Calculations on the etch reaction LiF(s) + NMe3(g) → LiF(NMe3)(g) of LiF bulk (Fm-3m) with RPBE//r2SCAN+rVV10 (remark: only r2SCAN+rVV10 has a lab check's verdict) yield a total reaction energy per atom removed of 1.63 eV.
With optB88-vdW//r2SCAN+rVV10, we obtain for tetrakis(dimethylamido)hafnium adsorbed on a full inhibitor layer of butanethiol (bound by BuSH → C4H9S* + ½ H2; 6.1 per nm²) on Co(0001) (clean surface) (1.47 nm² periodic slab model) (remark: not checked against measurements) a molecular E_ads, negative for exothermic adsorption of -0.69 eV.